DD-PBE0 on HSE06 geometries gives a vanadium atom occupying a silicon lattice site complexed with a beryllium atom occupying a silicon lattice site in 4H-SiC (4H polytype, charge -2, spin 1/2, on the hexagonal site of Si and the quasi-cubic site of Si, about Cs symmetry, nucleus: Si with 4 C at 1.87 to 1.91 Å, 3.21 Å from the atom with the most spin, mean of 2 alike) (remark: the isotropic part lacks core polarization) an A_iso(²⁹Si) of -27.3 MHz and an anisotropic ²⁹Si hyperfine constant b (A∥ = a + 2b) of -1.45 MHz.
r2SCAN meta-GGA gives Zn on Nb's site in Nb4N3 (I4/mmm) (the lowest of the inequivalent sites, rich limits set by the pure elements or spontaneous vacancies, ignoring other compounds) (remark: not checked against measurements) a defect formation energy of dissolved Zn, Nb-rich chemical potentials, bulk Zn reference of 2.07 eV and a defect formation energy of dissolved Zn, N-rich chemical potentials, bulk Zn reference of 0.44 eV.
HSE06 hybrid DFT predicts that Ti_Ga–Al_Ga in beta-Ga₂O₃ (charge 0, spin 1/2, on the Ga site with 6 O at a mean 2.00 Å and the Ga site with 6 O at a mean 2.00 Å, about C1 symmetry, nucleus: Ti with 6 O at 1.96 to 2.15 Å, part of the defect and with the most spin) has a site spin magnetisation (Voronoi-cell integration) of 0.904 electrons, an atomic s spin population ρs (PAW sphere) of 0.007 electrons, a p-orbital spin population in the atom's PAW sphere of 0.007 electrons and an atomic d spin population ρd (PAW sphere) of 0.871 electrons.
DD-PBE0 on HSE06 geometries predicts that Mn_Ga–Al_Ga in GaN (charge -1, spin 5/2, about C1 symmetry, nucleus: Ga with 4 N at 1.91 to 1.96 Å, 3.19 Å from the atom with the most spin) has a ⁶⁹Ga nuclear quadrupole coupling eQV_zz/h of -10.2 MHz and a site spin magnetisation (Voronoi-cell integration) of 0.007 electrons.
one-shot HSE06 on r2SCAN+rVV10 orbitals and geometries predicts that a free-standing (101) film of 8 cation layers cut from polar orthorhombic (Pca21) ZrO2 (polar axis c, with 1 × (OH⁻ added on the positive face and H⁺ added on the negative face) per 37 Å² cell) (remark: not checked against measurements; the bare film is only metastable) has an adsorption energy ΔE_ads of H₂O on the bare slab, normalized per pair of surface charges added (negative if stabilizing) of -2.894 eV.
r2SCAN molecular dynamics gives one impact of a neutral 15 eV Ar atom on bare TiN(100) (incident along the normal, aimed at a point 0.1 Å from the highest Ti atom, on a line that passes 0.10 Å from Ti 0.2 Å below the top and 0.10 Å from N 2.2 Å below the top, slab at 0 K, depths below the host's highest atom, negative above it) (remark: one trajectory, not a mean) a projectile kinetic energy at 1.3 fs of 15.03 eV, a projectile kinetic energy at 8.9 fs of 15.00 eV, a projectile kinetic energy at 16.6 fs of 14.97 eV, a projectile kinetic energy at 24.2 fs of 14.30 eV, a projectile kinetic energy at 32.7 fs of 7.04 eV and a projectile kinetic energy at 36.7 fs of 1.48 eV.
binary-encounter-Bethe (BEB) theory on Hartree-Fock orbitals with an ωB97M-V threshold predicts that gaseous BiPh3 (name: triphenylbismuth) (remark: this method missed its lab check) has a maximum total EI cross section of 42.4 Å².
r2SCAN meta-GGA gives an O atom (bonded to 3 Ga; 3.70 Å from the defect) at interstitial H (charge -1; as a hydroxyl; nearest metals Ga at 2.4 Å, Ga at 2.6 Å, In at 2.6 Å, Ga at 2.7 Å and In at 3.0 Å) in amorphous In-Ga oxide (In:Ga = 1:2) (remark: such values missed their lab check; a learned potential made the glass; metals trap two of the electrons, and in HSE06 such forms are almost never as stable as charge +1) a ¹⁷O QCC (C_Q) of 6.12 MHz and a quadrupolar asymmetry parameter ηQ of 0.22.
r2SCAN ΔSCF on r2SCAN+rVV10 geometries gives a Si atom (bonded to 2 C and 2 Cl, and to O of the surface) of intact adsorbed SiMe2Cl2 on amorphous HfO₂ with 6.7 OH groups/nm² (coverage 0.84 per nm²) (remark: its lab check passed, but had no case like this; one small patch, and a learned potential made the glass; at best metastable, as a reacted form is lower; a bond of the surface opens) an EB(Si 2p3/2) (adsorbate-free surface E_vac = 0, calibrated to one experimental line) of 106.37 eV.
HSE06 at r2SCAN's lattice gives La on Hf's site next to interstitial H in HfZrO4 (Pc) (polar orthorhombic phase, Hf and Zr in alternate (001) planes, charge -2, C1 symmetry, local vibrational mode: the 2nd highest of 3) a harmonic wavenumber of 1162 cm^-1.
RPBE//rev-vdW-DF2 gives the reaction NiCp(NO)* → Ni(NO)* + (Cp)* on Al/Ni-terminated NiAl(110) precovered with 22.4 Ni per nm² (0.94 nm² cell) (remark: the surface itself rearranges; the layer rearranges into a higher form than its reference, and a lower one may exist; only an estimate, as no saddle converged) an apparent activation barrier, referenced to the gas-phase reactant of -2.06 eV.
r2SCAN+rVV10 predicts that one Br atom on free-standing graphene with a four-atom hole (one C and its three neighbours) (where it lands) has a highest harmonic wavenumber of the guest with the sheet frozen of 172 cm^-1.
r2SCAN (VASP) gives Te replacing Se at the I2 fault, (0001) plane, in hexagonal CdSe (P6₃mc) (charge 0) (remark: not checked against measurements; no larger than its uncertainty) a change in the fault energy per 1% of sites (of the Se sites, estimated for a dilute random solution) of -0.1 mJ/m².
r2SCAN meta-GGA gives a Zn atom (neighbours O at 1.96, 2.08 and 2.12 Å; H at 1.62 Å; nearest metal Zn at 2.88 Å; 1.62 Å from the defect) at an O vacancy with one H 4.0 Å away (charge -1; as H on metal; the missing O was bonded to 1 In, 1 Ga and 1 Zn; the metals nearest to the vacant site are Ga at 1.4 Å, In at 1.7 Å, Zn at 2.2 Å, Zn at 3.3 Å and In at 3.5 Å) in InGaZnO₄ with an amorphous structure (remark: not checked against measurements; a learned potential made the glass; metals trap two of the electrons, and in HSE06 such forms are almost never as stable as charge +1; without the cell's charged background, about 0.2 eV higher per unit of positive charge; with the core hole its sign may differ) a Zn 1s binding energy shift in the initial-state approximation, relative to the Zn mean in the pristine film of 0.46 eV and a Zn 1s binding energy shift without final-state effects, relative to the same atom in the absence of the defect of 0.56 eV.
r2SCAN+rVV10 predicts that the reaction Ga-O-H* + ZnEt2 → Ga-O-ZnEt* + C2H6 (next cycle's ligand exchange; following O-H* + GaMe3 → O-GaMe2* + CH4 and then O-GaMe2* + H2O → O-GaMe(OH)* + CH4 and then O-GaMe(OH)* + H2O → O-Ga(OH)2* + CH4; the grafted Ga is bonded to one O and one OH of the surface) on (101) face of α-cristobalite (SiO₂) bearing 4.9 single silanols (≡Si–OH) per square nanometre (1.63 nm² cell) (remark: this method missed its lab check on barriers; the starting surface has a lower form) has an E_act (adsorbed reactants → TS) of 0.94 eV, a saddle-point energy relative to the reactant asymptote of 0.13 eV, a backward activation energy from the adsorbed product complex of 1.77 eV and an overall ΔE‡ including the desorption step (greatest rise from any state to any that follows it) of 0.94 eV.
r2SCAN meta-GGA gives niobium diffusing by the vacancy mechanism in orthorhombic ZrSi₂ (Cmcm) (on Zr's site, paired with a vacancy of Zr, axes c < a < b) a Q_Bader(Nb), lowest-energy state of 0.98 e, a magnetic moment of Nb in the lowest-energy state of 0 μ_B, a defect relaxation volume in the ground state of -14.3 Å³ and a shortest Nb-Si distance in the lowest-energy state of 2.62 angstrom.
harmonic transition-state theory on rev-vdW-DF2 predicts that Al(acac)I2(a) → AlI₂(a) + acac(a) on Al-terminated Ni₂Al₃(101̄1) (acac: acetylacetonate) (remark: this method missed its lab check on barriers; DFT didn't follow the whole path) has a log10(k1/s⁻¹), forward step, T = 200 °C of 6.3, a log10(k1/s⁻¹), forward step, T = 300 °C of 7.6, a log10(k1/s⁻¹), forward step, T = 400 °C of 8.4, a log10 of the reverse rate constant in s⁻¹ at 300 °C, per site at unit coverages of 7.6 and a log10 of the reaction probability per gas-surface collision at 300 °C of 0.0.
ωB97X-D3(BJ) gives the gas-phase reaction GeCl₄ + H₂O₂ → GeCl₃OOH + HCl a Ge–Cl bond distance (reacting bond, first reactant) of 2.11 angstrom, a BO_Mayer(Ge–Cl) of the reacting bond in reactant 1 of 1.12, a Hirshfeld charge of Ge in the first reactant of 0.42 e, a bond distance d(H–O) (reactant 2, reacting bond) of 0.97 angstrom and a Mayer bond order of the second reactant's reacting hydrogen–oxygen bond of 0.98.
PBEsol (partly with r2SCAN force constants) + T-matrix gives Br_O in ZnO (charge +1) (remark: not checked against measurements; the defect's scattering is probably a little low; a charged defect's resonance can depend on the cell's size) a lowest phonon scattering resonance frequency (sharp or broad) from phase-shift analysis of 2.0 THz.
LAK on r2SCAN geometries gives an O atom (bonded to 3 In and 1 Zn; 2.77 Å from the defect) at interstitial H (charge -1; as H on metal; nearest metals Zn at 1.8 Å, In at 1.9 Å, In at 2.9 Å, In at 3.3 Å and In at 3.4 Å) in amorphous multicomponent oxide with In, Ga and Zn cations in a mole ratio of 10:1:1 (remark: such values missed their lab check; a learned potential made the glass; the structure isn't a minimum in HSE06; usually not the lowest form at this charge; the sign means little, as η is near 1) a ¹⁷O QCC (C_Q) of -1.82 MHz.
rev-vdW-DF2 gives the conversion of adsorbed Rh(acac)3 into adsorbed Rh(acac)2 plus adsorbed acac on Rh(111) covered beforehand with 1.3 acac per nm² (1.57 nm² cell, acac: acetylacetonate) (remark: this method missed its lab check on clean surfaces' barriers; any barrier to entering the layer is left out; DFT didn't follow the whole path; further bonds break past the saddle) an apparent activation barrier, referenced to the gas-phase reactant of 0.07 eV.
r2SCAN meta-GGA predicts that a Si dangling bond (backed by three N) after H addition, near the interface of Si₃N₄ on the polar faces of GaN (1.0 Å into the amorphous Si3N4 from interface 2, the N face, (000-1), of GaN against Si3N4) (remark: one site in one model; a lower structure may be missing; a form with H as a separate proton is probably lower; not checked against measurements) has an Eb(H) at constant q = 0 (vs. free H atom, Eb > 0 means bound) of 3.97 eV, a binding energy relative to an isolated H atom (positive if bound) with the Fermi level at the valence band maximum of GaN of 1.60 eV and an energy gain on capture of a neutral H atom from vacuum (Fermi level at the centre of the GaN gap, positive if exothermic) of 2.78 eV.
r2SCAN meta-GGA predicts that S_Ge–As_Ge in Ge (at the measured lattice, charge +1, C3v symmetry, atom: the defect's S, with 3 Ge as neighbours) has a largest eigenvalue of the on-site force-constant matrix (all other atoms held fixed) of 9.37 eV/Å², a second-largest eigenvalue of the single-atom Hessian (all other atoms frozen) of 9.37 eV/Å² and an on-site force constant along the softest direction (all other atoms fixed) of 1.72 eV/Å².
DFT (PBEsol) gives the band of the Hf-O stretch of O bonded to two Al and Hf (mixed with the Al-O stretch of O bonded to two Al and Hf; one mode per cell) at the reacting site after the step O-H* + HfCl4 → O-HfCl3* + HCl on α-Al₂O₃(0001) (hydroxylated, bridging OH: 15.3 nm⁻²) (1.4 nm² cell) (remark: the product may have lower forms) a mean bond distance of the stretching bonds of 1.979 angstrom.
r2SCAN on r2SCAN+rVV10 geometries gives one HF molecule in glassy SiO_x at x = 1.5 (Si₄₄O₆₆ structural model) (at one cell's lowest site, centred 2.74 Å from the nearest atom of the undisturbed glass, closest contact H to O 1.75 Å) (remark: not checked against measurements; the glass is a bond-switching model) an incorporation energy E_inc (free-gas reference, negative means bound) of -0.45 eV.
LAK on r2SCAN geometries predicts that an In atom (bonded to 6 O; 3.55 Å from the defect) at interstitial H (charge -1; as a hydroxyl; nearest metals Zn at 2.5 Å, Zn at 2.5 Å, Ga at 2.6 Å, Ga at 2.6 Å and Ga at 2.9 Å) in amorphous multicomponent oxide with In, Ga and Zn cations in a mole ratio of 1:2:1 (remark: such values missed their lab check, which had only other elements; a learned potential made the glass; metals trap two of the electrons, and in HSE06 such forms are almost never as stable as charge +1; includes a lasting rearrangement of the glass) has a quadrupole coupling constant C_Q of ¹¹⁵In of -125 MHz.
r2SCAN meta-GGA gives an O atom (bonded to 2 In and 1 Ga at 1.86 to 2.14 Å) (the 3rd highest in coupling of 3 such) in amorphous multicomponent oxide with In, Ga and Zn cations in a mole ratio of 2:3:1 (defect-free, quenched sample 3) (remark: such values missed their lab check; a learned potential made the glass) a ¹⁷O QCC (C_Q) of 3.73 MHz and a quadrupolar asymmetry parameter ηQ of 0.40.
DD-RSH-CAM gives Zr on Zn's site in MgZnSe2 (P-4m2) (an ordered alloy) a highest stable charge state of 2 e and a lowest stable defect charge state of 0.00 e.
r2SCAN meta-GGA predicts that anion-substituted WZ Zn₀.₆₇Mg₀.₃₃O ([S] = 8.33% of anions) (stress-free, one quasi-random Zn32Mg16O44S4 cell) (remark: not checked against measurements) has a clamped static relative permittivity perpendicular to the c axis of 7.64 and a static dielectric constant parallel to c at constant strain, ε∥^S of 8.71.
transition-state theory with Eckart tunneling on ωB97M-V//ωB97X-D3(BJ) gives the gas-phase protolysis Rh(C2H4)2(acac) + PH3 → Rh(C2H4)2(PH2) + Hacac (Hacac: acetylacetone (enol), acac: acetylacetonate) (remark: this method missed its lab check on rates) a log10 rate constant (cm3 molecule-1 s-1, 100 °C, high-P limit) of -25.4, a log10 rate constant (cm3 molecule-1 s-1, 200 °C, high-P limit) of -22.7, a log10 rate constant (cm3 molecule-1 s-1, 300 °C, high-P limit) of -21.0 and a log10 rate constant (cm3 molecule-1 s-1, 400 °C, high-P limit) of -19.7.
RPBE at r2SCAN's lattice gives O_N–Be_Al in AlN (charge 0, Cs symmetry, local vibrational mode: the only one, in a phonon gap) (remark: its lab check passed, but had no case like this) a harmonic wavenumber of 585 cm^-1.
rev-vdW-DF2 predicts that an ordered monolayer of the amine C10H6F17N (R-NH2 → RNH2*, R = 1H,1H,2H,2H-perfluorodecyl) on Ti(0001) (clean surface) (3.37 molecules per nm², 1 per cell) (remark: r2SCAN+rVV10's magnetism here may be an artefact; without spin, though the layer may be magnetic) has a count of tail torsion angles in the gauche state of 0 per cell, an average number of bonds to the surface of 1 per molecule and a N(molecule)–Ti(surface) bond length of 2.24 angstrom.